{"compound": "ZnF₂ (101)", "system": "top Zn atom (originally bonded to 5 F) carrying 1 acac (the surface has 1 F fewer), 1.32 nm² slab cell", "method": "r2SCAN+rVV10", "Bader partial charge on the zinc atom [e]": 1.50, "sum of the Bader charges of the ligands [e]": -0.62, "outward displacement of the Zn atom [Å]": 0.20, "shortest Zn-surface bond distance, d_min [Å]": 2.01, "CN of Zn to the surface (remaining bonds, excluding ligands)": 4}
{"compound": "TS geometry for migration of atomic nitrogen into Mo(111)", "system": "the weakest-bound atom of a 9.7 N atoms/nm² adlayer (5 per cell), others kept on the surface, between its most stable site within 2.15 Å below the surface and that 2.15–4.3 Å deep", "method": "rev-vdW-DF2", "remark": "the layer reconstructs the surface, and other reconstructions may be lower; a whole plane shifted sideways, so it may depend on the slab's size; the saddle leads to a state with another adatom moved", "Δr_max of the host atoms (due to all N in the cell) [Å]": 2.64, "total strain energy of the substrate in the simulation cell, arising from all its N atoms [eV]": 5.33}
{"compound": "shorted MIM structure with VN(001) plates and a (001)-oriented P4mm BaTiO₃ insulator", "system": "16 cation planes thick, ending in TiO2 below and BaO above, rock-salt VN strained to fit the film, abrupt single-domain model, at the top electrode", "method": "r2SCAN+rVV10", "remark": "this method missed its lab check; carriers spilled into the film in r2SCAN+rVV10, so barriers and fields reflect a pinned band edge, not the interface; includes any change in the interface's bonding", "change in electron Schottky barrier height on polarization reversal (P away from minus toward the electrode) [eV]": -0.35, "effective charge-screening length l_eff [Å]": -0.043}
{"compound": "a single Fe adatom at an A step (with a square microfacet) of Ni(111)", "method": "transition-state theory on r2SCAN+rVV10 with RPBE's prefactor", "remark": "this method missed its lab check on barriers", "downhill hop rate across the step edge, per path, 25 °C [s⁻¹]": 2.6, "downhill hop rate across the step edge, per path, 100 °C [s⁻¹]": 640, "downhill hop rate across the step edge, per path, 250 °C [s⁻¹]": 340000, "downhill hop rate across the step edge, per path, 400 °C [s⁻¹]": 1.1e+07}
{"compound": "β-PbF₂(111) slab", "system": "ligand transfer F* + AlCl(CH3)2 → Cl* + AlF(CH3)2, which hands Cl to a top Pb atom (originally bonded to 7 F), 1.35 nm² slab cell", "method": "RPBE//r2SCAN+rVV10", "remark": "not checked against measurements", "most strongly bound state energy found, relative to the isolated reactants [eV]": -1.43}
{"compound": "gaseous ZnCl(dmae)", "system": "name: chloro(2-dimethylaminoethoxo)zinc", "method": "G0W0@ωB97X-D3(BJ)//ωB97X-D3(BJ)", "remark": "not checked against measurements", "IE of occupied level 2, numbered from the top with degenerate levels merged [eV]": 9.8, "IE of occupied level 3, numbered from the top with degenerate levels merged [eV]": 10.6, "IE of occupied level 4, numbered from the top with degenerate levels merged [eV]": 10.9, "IE of occupied level 5, numbered from the top with degenerate levels merged [eV]": 11.0, "IE of occupied level 6, numbered from the top with degenerate levels merged [eV]": 12.3, "IE of occupied level 7, numbered from the top with degenerate levels merged [eV]": 13.3}
{"compound": "4H-silicon carbide", "system": "Mg incorporated on the Si sublattice neighboring Ga incorporated on the Si sublattice, 4H polytype, charge -1, Cs symmetry, local vibrational mode: the 3rd highest of 3, mostly of atoms other than the defect's Mg, in a phonon gap", "method": "r2SCAN", "remark": "its lab check passed, but had no case like this; the ground state's spin is unsure", "harmonic isotopic frequency shift on replacing ²⁴Mg with ²⁶Mg at the defect's Mg site [cm⁻¹]": -0.9}
{"compound": "near-interface Cu_Ga in an a-Al₂O₃/a-InGa₃Zn₂O₈ stack", "system": "0.4 Å from interface 1 in a-InGa₃Zn₂O₈, coordinated by 4 O", "method": "HSE06", "remark": "one site in one model; includes a wider rearrangement of the stack; involves a charge at which the stack's own anions bond to each other; not converged with the cell's size; an unsure charge correction; a broken-symmetry spin state; its depth differs with its charge; includes rebonding", "ΔQ (+4/-1) [amu^½ Å]": 32.6}